Simulation summary

When BaPrAlO4 in Cmcm is calculated with PBEsol+SOC, the largest spin moment on one atom is 1.861 μB, the largest orbital moment on one atom, in size is 1.432 μB and the energy relative to the I4mm order is 19.25 meV/atom.
When NiCr₂SnO₆ in R3 (+1.5% biaxial strain in the (11-20) plane) is calculated with r²SCAN, the largest spin moment on one atom is 2.914 μB, the energy relative to the unstrained cell is 4.636 meV/atom and the mean in-plane stress, positive in tension is 4.978 GPa.